Q: What does HSE06 on r²SCAN geometries give for the recoil ejection of Br from the surface of clean Si(100)-p(2×2) buckled-dimer surface after addition of 6.8 Br atoms per nm² (outermost Br atom with 1 Br-Si bond to the surface, recoil along the outward surface normal, 1.18 nm² cell, 0 K) (remark: the same calculation in r2SCAN missed its lab check on differences between elements' cohesive energies)?
A: The frozen-atom removal energy (to take neutral Br far away with every atom frozen) is 3.45 eV.

Task: estimate the detailed balance with unit sticking on rev-vdW-DF2 result for SiBr₃CH₃ on the Si-terminated (110) surface of Mo₃Si (remark: this method missed its lab check on binding energies; an adsorbed state has a lower form, perhaps behind a barrier).
Answer: log10 of the desorption rate constant in s⁻¹ (200 °C) 10.5, log10 of the desorption rate constant in s⁻¹ (300 °C) 11.5 and log10 of the desorption rate constant in s⁻¹ (400 °C) 12.2

Q: What does r2SCAN meta-GGA give for polar orthorhombic (Pca21) Hf0.5Zr0.5O2 with Zn on 6.25% of the cation sites and compensating vacancies on 3.12% of the O sites (stress-free, one quasi-random Hf15Zr15Zn2O62 cell) (remark: not checked against measurements)?
A: The Hill bulk modulus is 201 GPa and the Hill shear modulus is 95 GPa.

Task: estimate the r2SCAN meta-GGA result for the (10-10) surface of ZnO (space group P63mc) (wurtzite structure, 19.6 Å slab, relaxed in the 1×1 cell, cut between atomic planes 1.87 Å apart, with Zn and O outermost on both sides, for the Zn atom 0.81 Å below the outermost atom).
Answer: outward displacement from the bulk site 0.10 Å, lateral displacement from the bulk site 0.02 Å, Bader charge 1.27 e and shortest Zn-O distance 1.911 Å

Q: What does ωB97M-V//ωB97X-D3(BJ) give for the gas-phase dissociative electron attachment e⁻ + ScCl3(OMe2) → ScCl3⁻ + Me2O (remark: not checked against measurements)?
A: The thermochemical threshold energy at 0 K is -0.43 eV.

Task: estimate the r²SCAN+rVV10 result for a 5-atom Co cluster on Co(0001) (lowest form found, unreacted with the surface) (remark: this method missed its lab check; the reference is hcp Co, though this method puts fcc lower).
Answer: energy per atom relative to the bulk metal 0.62 eV

Task: estimate the LAK + Landauer transport result for the Σ29 (520)[001] symmetric tilt grain boundary in fcc Au (remark: the same calculation in r2SCAN missed its lab check).
Answer: specific resistance 0.233 fΩ m², mean electron reflection probability 17.2 % and Landauer conductance per area 0.7381 ×10¹⁵ S/m²

Task: estimate the rev-vdW-DF2//r²SCAN+rVV10 result for the reaction O-H* + AsH3 → O-AsH2* + H2 on a-Al₂O₃ slab with 7.2 surface OH per nm² (supercell area of 1.11 nm²) (remark: not checked against measurements; a product has no bond to the surface, and might desorb; includes a surface proton's move; one patch of a glass that a learned potential made; the slab has a lower form).
Answer: reaction energy (from the separated reactants to the adsorbed products) 0.32 eV, reaction energy (from the separated reactants to the separated products) 0.43 eV, reaction energy (from the separated reactants to the separated products, with the surface annealed) 0.07 eV and desorption energy of the gaseous product 0.12 eV

Q: What does DD-r²SCAN give for a niobium–vacancy defect pair (Nb_Hf–V_O) in monoclinic hafnia (space group P2₁/c, no. 14) (on O bonded to 3 Hf at 2.08 Å on average, magnetization 1 μB per cell at charge +2 and 0 μB per cell at charge +1) (remark: a lower electronic state was found; the host also self-traps holes; such values missed their lab check)?
A: The emission width at 0 K (hole capture at charge +1) is 0.48 eV.

Q: What does RPBE//rev-vdW-DF2 give for the reaction Ru(CH2C(CH)CH2)(cymene)* → Ru(cymene)* + CH2C(CH)CH2* on Ru(0001) (cymene: p-cymene)?
A: The activation barrier from the adsorbed reactant is 0.36 eV.

Q: What does rev-vdW-DF2 give for substitutional W at a site 2.1 Å below the Cu(111) surface (remark: this method missed its lab check on pure metals)?
A: The substitution energy (W taken from solid W, Cu returned to solid Cu) is 2.26 eV and the segregation energy (from the like site 4.1 Å deep, negative if this site is favored) is 0.10 eV.

Q: What does optB88-vdW//rev-vdW-DF2 give for conversion of the ring species cyclo[CH(O)CH₂CH₂CHCHCH]* to cyclo[CH(O)CH₂CHCHCHCH]* with release of H* onto Mo(110) (remark: not checked against measurements)?
A: The reaction energy (each species adsorbed separately) is -0.55 eV.

Q: What does r²SCAN with half a core hole give for an O atom (neighbours Ga at 1.93 Å (which has 4 O), Zn at 1.94 Å (3 O), Zn at 2.00 Å (4 O), Zn at 2.16 Å (4 O); 2.61 Å from the defect) at an O vacancy (charge +2; the missing O was bonded to 2 In and 2 Zn; nearest metals Zn at 2.3 Å, In at 2.5 Å, Zn at 2.6 Å, In at 3.1 Å and In at 3.3 Å) in amorphous In-Ga-Zn-O (In:Ga:Zn = 4:2:3) (1 eV broadening applied, energy calibrant: measured ZnO peak) (remark: such values missed their lab check; a learned potential made the glass)?
A: The onset of the O K-edge absorption (where the cross-section reaches 0.25 Mb) is 532.23 eV, the centroid of the O K-edge absorption (over 528 to 548 eV) is 538.73 eV, the peak energy of the O K-edge absorption (1st of 4 peaks) is 534.6 eV, the peak energy of the O K-edge absorption (2nd of 4 peaks) is 538.1 eV, the peak energy of the O K-edge absorption (3rd of 4 peaks) is 542.0 eV and the peak energy of the O K-edge absorption (4th of 4 peaks) is 546.7 eV.

Task: estimate the r²SCAN + Boltzmann transport with a constant relaxation time result for orthorhombic LiBaGe₂ (space group Pnma, no. 62) (crystal structure from r2SCAN, cell edges b, a, c in order of increasing length) (remark: this method missed its lab check on Hall coefficients for a constant mean free path; the mean Hall coefficient's sign depends on the scattering that is assumed; so anisotropic that a polycrystal's value can lie far from the mean).
Answer: ordinary weak-field Hall coefficient at 295 K (negative if electron-like) (field along a) 4.10 ×10⁻¹⁰ m³/C, ordinary weak-field Hall coefficient at 295 K (negative if electron-like) (field along b) 1.71 ×10⁻¹⁰ m³/C, ordinary weak-field Hall coefficient at 295 K (negative if electron-like) (field along c) 3.10 ×10⁻¹⁰ m³/C and ordinary weak-field Hall coefficient at 295 K (negative if electron-like) (averaged over directions) 2.97 ×10⁻¹⁰ m³/C

Q: What does r²SCAN ΔSCF give for an O atom (bonded to 4 Hf at 2.12 to 2.25 Å; 4.4 Å into the monoclinic HfO2(010) from the electrode's outer plane) in a stack of metal-insulator-metal stack (monoclinic HfO₂(010), W(110) electrodes, O excess of 5.6 atoms/nm²) (remark: atoms' shifts narrowly missed their lab check; one small model of the interface; the oxide's binding energies are probably too high)?
A: The core-level O 1s binding energy (from the Fermi level, calibrated to one measured line) is 531.42 eV.

Task: estimate the PBE0-D3(BJ)//ωB97X-D3(BJ) result for the gas-phase ion-pair formation e⁻ + TaMeCl → TaMe⁺ + Cl⁻ + e⁻ (remark: not checked against measurements; a ground state's spin is unsure).
Answer: thermochemical threshold energy at 0 K 8.16 eV

Q: What does r²SCAN molecular dynamics give for the recoil ejection of O from the surface of tungsten (110) (clean starting surface, added oxygen coverage 1.2 nm⁻²) (outermost O atom with 3 O-W bonds to the surface, 7.635 eV recoil along the outward surface normal, 0.85 nm² cell, 0 K, single trajectory)?
A: The rise of the O (at 5.82 fs) is 0.54 Å, the rise of the O (at 12.95 fs) is 1.06 Å, the rise of the O (at 23.22 fs) is 1.58 Å, the rise of the O (at 34.91 fs) is 2.02 Å and the rise of the O (at 52.47 fs) is 2.53 Å.

Task: estimate the PBE0-D4//rev-vdW-DF2 result for solid Al3(NMe2)3H6 (molecular solid crystallizing in P21/c, primitive cell containing 4 formula units) (remark: the same calculation in rev-vdW-DF2 missed its lab check on differences between like compounds; melting and decomposition are ignored; this method overstates metal-organics' vapor pressures, on average over tenfold).
Answer: log10 of the vapor pressure in Pa (25 °C) -0.9, log10 of the vapor pressure in Pa (100 °C) 2.3, log10 of the vapor pressure in Pa (150 °C) 3.7, log10 of the vapor pressure in Pa (200 °C) 4.9 and sublimation temperature at a vapor pressure of 1 Torr 369 K

Q: What does r²SCAN-D4//rev-vdW-DF2 give for solid Ta(NEt2)5 (molecular crystal, space group P1, 3 formula units per primitive cell, hypothetical packing copied from the Nb analogue) (remark: the same calculation in rev-vdW-DF2 missed its lab check on differences between like compounds)?
A: The static sublimation energy (no vibrations) is 120.1 kJ/mol, the sublimation enthalpy at 298 K (estimated as the static energy minus 2RT) is 115.2 kJ/mol and the D4 dispersion part of the static sublimation energy is 85.6 kJ/mol.

Task: estimate the PBE0-D3(BJ)/SMD//B3LYP-D4 result for the aqueous cleavage of the Si-O bond of SiF3-OSi(OH)F2 (a cluster model of SiO2) by OH⁻ (3 further explicit waters, etchant at 1 mol/L, associative path) (remark: this method missed its lab check; the change with temperature is unreliable).
Answer: log10 of the Eyring rate per bond in s⁻¹ (80 °C, 1 mol/L of etchant) 3.3

Q: What does HISS give for chlorine incorporated in place of oxygen in an amorphous oxide of In, Ga and Zn in the atomic ratio 2:1:2 (O site with Zn–O = 1.98 Å and In–O = 2.08, 2.09 Å before defect formation) (remark: a learned potential made the glass; not checked against measurements; one site in one model)?
A: The reaction energy of filling the O vacancy (negative if favourable) (from ½Cl2, charge 0 when empty and +1 when filled, Fermi level at the conduction band minimum) is -1.79 eV and the reaction energy of filling the O vacancy (negative if favourable) (from ½Cl2, charge +2 when empty and +1 when filled, Fermi level at the conduction band minimum) is -2.46 eV.

Q: What does transition-state theory on rev-vdW-DF2//r²SCAN+rVV10 give for the reaction SiHCl3(g) → SiHCl2* + Cl* (dissociative adsorption) at two neighbouring top atoms (bare C and bare C) on 4H-SiC (0001̄) surface with the remaining sites H-covered (surface supercell of 0.98 nm²) (remark: r2SCAN+rVV10 missed its lab check on barriers; a spin crossing wasn't calculated; its electronic state is in doubt)?
A: The log10 of the rate of crossing the barrier in s⁻¹ (from the gas at 1 Torr, per free site, 1100 °C) is 1.7, the log10 of the rate of crossing the barrier in s⁻¹ (from the gas at 1 Torr, per free site, 1350 °C) is 1.8, the log10 of the rate of crossing the barrier in s⁻¹ (from the gas at 1 Torr, per free site, 1600 °C) is 1.9 and the log10 of the rate constant of crossing the barrier in s⁻¹ (from the adsorbed state, 1100 °C) is 10.9.

Q: What does r²SCAN-D4//ωB97X-D3(BJ) give for the gas-phase dissociative electron attachment e⁻ + InCl2(NEtMe) → InCl(NEtMe)⁻ + Cl (remark: not checked against measurements)?
A: The thermochemical threshold energy at 0 K is 1.21 eV.

Q: What does PBE0-D3(BJ) on r²SCAN+rVV10 geometries give for the reaction Si-C + H2 → Si-H + H-C of one molecule with one Si-C bond in amorphous SiOCN with 11% H (modelled as Si40O40N18C10H14) (at one 1.84 Å bond picked as typical, with the attacked Si bonded to 1 O, 2 N and 1 C, and the leaving C to 2 H and 2 Si at angles of 106°, 113° and 114° to the bond) (remark: not checked against measurements; the glass is a bond-switching model)?
A: The energy of the molecule beside the bond before it reacts (relative to the free gas and the empty glass) is -0.16 eV.

Task: estimate the DFT (PBEsol) result for wurtzite GaN with In on 16.7% of the cation sites ((0001) film at 0% biaxial strain, one quasi-random Ga40In8N48 cell) (remark: not checked against measurements).
Answer: electromechanical coupling kt² 1.9 %

Task: estimate the r2SCAN meta-GGA result for a Zn atom (bonded to 6 O; 3.61 Å from the defect) at an O vacancy holding one H (charge +1; as H on metal; the missing O was bonded to 3 In; nearest metals In at 2.1 Å, In at 2.2 Å, In at 2.6 Å, Zn at 3.3 Å and Zn at 3.5 Å) in amorphous In-Ga-Zn-O (In:Ga:Zn = 3:1:2) (remark: not checked against measurements; a learned potential made the glass; without the cell's charged background, about 0.2 eV higher per unit of positive charge; with the core hole its sign may differ).
Answer: initial-state Zn 1s binding-energy shift (relative to its element's mean in the defect-free film) -0.04 eV and initial-state Zn 1s binding-energy shift (relative to the same atom without the defect) -0.11 eV

Task: estimate the ωB97M-V/SMD//B3LYP-D4 with no outer waters result for the aqueous equilibrium [Ce(H2O)9]⁴⁺ + HPO4²⁻ ⇌ [Ce(H2PO4)(OH)(H2O)6]²⁺ + 2 H2O (ligand, in any protonation state: phosphate) (remark: this method missed its lab check; the method's mean absolute error on like measurements is 8.1 log units).
Answer: log10 of the binding constant at 25 °C 30.2 and standard Gibbs energy of reaction at 25 °C -172.6 kJ/mol

Task: estimate the HSE06-D3(BJ)//r²SCAN+rVV10 result for the reaction NH3(g) → NH2* + H* (dissociative adsorption) at two bonded surface atoms (bare Ge and bare Ge) on otherwise H-terminated Ge(110) (surface supercell of 1.36 nm²) (remark: r2SCAN+rVV10 missed its lab check on barriers).
Answer: activation barrier (from the adsorbed state) 1.63 eV, transition-state energy (relative to the separated reactants) 0.41 eV and reverse barrier 1.57 eV

Q: What does r2SCAN meta-GGA give for hexagonal BaPtSb (space group P6̄m2, no. 187) (geometry optimized at the r²SCAN level) (remark: without dispersion, so weakly bound layers or chains may lie too far apart)?
A: The product ρλ of resistivity and mean free path (constant mean free path, along a) is 13.4 ×10⁻¹⁶ Ω m², the product ρλ of resistivity and mean free path (constant mean free path, along c) is 66.6 ×10⁻¹⁶ Ω m² and the product ρλ of resistivity and mean free path (constant mean free path, from the conductivity's mean over directions) is 18.2 ×10⁻¹⁶ Ω m².

Q: What does r²SCAN with semicore states give for an In atom (bonded to 6 O at 2.14 to 2.21 Å) in amorphous In-Zn oxide (In:Zn = 2:1) (defect-free, quenched sample 1) (remark: such values missed their lab check, which had only other elements; a learned potential made the glass)?
A: The quadrupole coupling C_Q of ¹¹⁵In is -84 MHz.

Task: estimate the PBE0-D3(BJ)/SMD//B3LYP-D4 with no outer waters and a literature proton hydration energy result for the aqueous half-reaction [RuO4] + e⁻ ⇌ [RuO4]⁻ (remark: the same calculation in ωB97M-V/SMD missed its lab check; the method's mean absolute error on like measurements is 0.38 V).
Answer: standard reduction potential vs SHE 1.16 V

Q: What does ωB97M-V//ωB97X-D3(BJ) give for the gas-phase dissociative electron attachment e⁻ + ZnCl(NEtMe) → Zn(NEtMe)⁻ + Cl (remark: not checked against measurements)?
A: The thermochemical threshold energy at 0 K is 3.27 eV.